LaCu$_2$GaSn(100) surface (space group P4/nmm), 6.6 Å film by HISS (remark: doubtful: it includes the strain energy of another functional's geometry) → surface energy per unit area 1.31 J/m²
Y3Fe2B2N3 (space group I4/mmm), (100) surface, 3.4 Å film by PET-OMat-S (machine-learned potential) → surface energy per unit area 1.76 J/m²
Sc$_6$GeSe$_2$S$_3$(010) surface (space group C2/m), 16.8 Å film by r²SCAN → surface energy per unit area 0.95 J/m²
Cs$_2$InCrI$_6$(110) surface (space group Fm$\bar{3}$m), 16.6 Å film by PET-OMat-S (machine-learned potential) (remark: not the ground state) → surface energy per unit area 0.08 J/m²
Np$_2$Rh$_2$In(100) surface (space group P4/mbm), 3.7 Å film by LDA (remark: doubtful: it includes the strain energy of another functional's geometry) → surface energy per unit area 1.75 J/m²
In2Ga2S5Se (space group C2), (100) surface, 18.6 Å film by r2SCAN+SOC (remark: doubtful: it includes the strain energy of another functional's geometry) → surface energy per unit area 0.06 J/m²
Ga3AlN2As2 (space group Cm), (010) surface, 7.1 Å film by HSE06 (remark: doubtful: it includes the strain energy of another functional's geometry) → surface energy per unit area -0.01 J/m²
Mn$_4$CuS$_8$(001) surface (space group F$\bar{4}$3m), 9.2 Å film by WC (remark: not the ground state; doubtful: it includes the strain energy of another functional's geometry) → surface energy per unit area 0.51 J/m²